Simulation summary

r²SCAN gives rhombohedral Cr3Cu2S8Ti (space group R-3m) a states at the Fermi level of 0.36 per eV per atom.